First-principles data

Q: What does MACE-MPA-0 (machine-learned potential) give for Al2 Fe1 Ir2 Pt1 Ti2 (space group P$\bar{4}$m2)?
A: The G$_H$ is 85.06 GPa, the Hill Young's modulus E$_H$ is 225.8 GPa, the stiffness matrix element C11 is 334.7 GPa, the stiffness matrix element C12 is 150.2 GPa, the stiffness matrix element C13 is 187.1 GPa and the stiffness matrix element C33 is 249.3 GPa.

Task: estimate the GGA-PBEsol result for CsYSeTe (space group R3m).
Answer: G$_H$ 18.03 GPa, Hill Young's modulus E$_H$ 45.72 GPa, stiffness matrix element C11 55.43 GPa, stiffness matrix element C12 20.63 GPa and stiffness matrix element C13 19.02 GPa

Q: What does r²SCAN give for Hg6Se4TeS (space group Cm)?
A: The G$_H$ is 13.36 GPa, the Hill Young's modulus E$_H$ is 36.71 GPa, the maximum zone-centre phonon frequency ω$_{max}$ of the modelled cell is 239.3 1/cm, the energy relative to the composition-weighted average of Hg$_3$Se$_2$Te and Hg$_3$Se$_2$S in their P3m1 forms is 0.421 meV atom⁻¹, the Hill-averaged Poisson ratio is 0.374 and the longitudinal sound speed in the polycrystalline material is 2.919 km/s.

Q: What does MACE-MPA-0 (machine-learned potential) give for Ag1 Zn5 (space group P4/mmm) (remark: doubtful: the cell is unstable against strain in DFT)?
A: The G$_H$ is 16.00 GPa, the Hill Young's modulus E$_H$ is 44.53 GPa, the stiffness matrix element C11 is 99.99 GPa, the stiffness matrix element C12 is 54.67 GPa, the stiffness matrix element C13 is 54.55 GPa and the stiffness matrix element C33 is 87.92 GPa.

Task: estimate the HSE12 result for Al1 Ba2 O6 Ru1 (space group Fm$\bar{3}$m) (remark: not the ground state).
Answer: G$_H$ 105.1 GPa, Hill Young's modulus E$_H$ 264.4 GPa, stiffness matrix element C11 271.4 GPa, stiffness matrix element C12 137.5 GPa, stiffness matrix element C44 142.2 GPa and maximum local spin moment 1.815 μ_B

Task: estimate the PET-MAD-S 1.6 (machine-learned potential) result for Mg2 Pb1 Sn1 Te4 (space group P2/m).
Answer: G$_H$ 23.31 GPa, Hill Young's modulus E$_H$ 59.06 GPa, Hill-averaged Poisson ratio 0.267, longitudinal sound speed in the polycrystalline material 3.464 km/s, v$_t$ (polycrystal) 1.954 km/s and θ$_D$ from the mean sound velocity 208.1 K

Q: What does PET-MAD-S 1.6 (machine-learned potential) give for Ca1 F6 Li1 Y1 (space group P3)?
A: The G$_H$ is 46.36 GPa, the Hill Young's modulus E$_H$ is 117.7 GPa, the stiffness matrix element C11 is 123.8 GPa, the stiffness matrix element C12 is 53.39 GPa, the stiffness matrix element C13 is 61.80 GPa and the stiffness matrix element C33 is 178.3 GPa.

Q: What does SevenNet-l3i5 (machine-learned potential) give for Bi1 F4 K1 (space group I4$_1$/amd)?
A: The G$_H$ is 22.91 GPa, the Hill Young's modulus E$_H$ is 60.51 GPa, the stiffness matrix element C11 is 83.13 GPa, the stiffness matrix element C12 is 40.09 GPa, the stiffness matrix element C13 is 38.79 GPa and the stiffness matrix element C33 is 108.4 GPa.